Calculated properties

crystal	space group	case	method	remark	result
WC-type niobium mononitride	-	C at the N position (C$_{\mathrm{N}}$), 1 of 18 replaced	GGA-PBEsol	-	substitutional energy 1.87 eV
calcium cyanamide (CaCN$_2$)	R$\bar{3}$m	neutral N on the C site (N$_{\mathrm{C}}$), periodic cell with 32 atoms	GGA-PBE	-	largest local magnetic moment (spin contribution) 0.305 μB
zirconium ditelluride (ZrTe$_2$)	P$\bar{3}$m1	2D form, 2-layer slab	DFT-LDA	-	density of electronic states g(E) within roughly 0.2 eV on either side of the Fermi level 0.328 states/eV per atom
(110)-oriented ordered PbS$_{0.5}$Se$_{0.5}$ surface	P4mm	film thickness 18.4 Å	vdW-DF-cx	-	ionisation energy 4.49 eV
InGa$_5$P$_6$	P3m1	Cd at the Ga position (Cd$_{\mathrm{Ga}}$) (site 3 of 5), 1 of 15 replaced	r²SCAN	-	lattice parameter along the a axis 3.899 Å; unit-cell edge length c 19.46 Å; mean dopant-site bond length (CN = 4) 2.519 Å; relative change in mean atomic volume 1.067 %
(001)-oriented monoclinic GaAlO$_3$ surface	-	film thickness 11.1 Å	GGA-PBE	doubtful: it includes the strain energy of another functional's geometry	surface energy per unit area 1.16 J/m²
Mg$_3$CdZn$_2$O$_6$	P3m1	neutral Mg monovacancy (V$_{\mathrm{Mg}}$) (site 2 of 3), periodic cell with 36 atoms	HSE06+D3(BJ)	-	calculated largest eigenvalue gap in the neighborhood of the Fermi level 1.511 eV; calculated energy gap between occupied and unoccupied states 0.093 eV; total spin magnetic moment of the cell 2 μB; largest local magnetic moment (spin contribution) 0.489 μB
Fe$_3$NiB$_4$	Imm2	-	GGA-PBEsol	-	total magnetic moment per atom 0.42 μB per atom